DFT results

Ba1 Li2 Te2 in I4/mmm, tetragonal by DFT-r2SCAN -> calculated minimum direct band gap 1.706 eV
Te4As3PI4 in P3m1, +1.6% uniaxial strain along [1-100] by HLE17 -> calculated minimum direct band gap 1.189 eV
ordered As2Se1.5Te1.5 in Cm, monoclinic by HSE06+D3 -> calculated minimum direct band gap 0.804 eV
Ac1 In1 Li2 S1 Se3 in Cm, monoclinic by SCAN+rVV10 -> calculated minimum direct band gap 2.810 eV